First-principles data

Sr₃SiO₅ (I4/mcm)
functional: r2SCAN, averaged at 300 K, over all directions
mean hole mass: 1.89 mₑ

NdRhGe2 (Cmcm)
functional: r2SCAN
remark: 4f levels left out
theoretical band gap: 0.00 eV

ordered UGe₁.₅Si₁.₅ (Pmmm), (010) facet
functional: r2SCAN
surface energy: 1.40 J/m2

CdAl₄Sb₄S (R3m)
functional: HSE06+D3
formation energy: -0.31 eV/atom

Ba₃Ga₃N₅ (C2/c), neutral vacancy on the N sublattice (V_N)
functional: r2SCAN
change of the net moment by a vacancy: 1 μB

La₂HgO₄ (C2/m), ion: Cu, by: interstitial, directions: 1
functional: r2SCAN (on a learned potential's structures, which DFT didn't relax again where its forces were small, with any size correction from that potential's own relaxations)
migration barrier for interstitial Cu along the easiest path: 0.55 eV

Ti₁₀O₁₃ (C2/m)
functional: PBEsol
bulk modulus: 229 GPa

RbInTe (Cmcm)
functional: r2SCAN+rVV10
formation energy: -0.82 eV/atom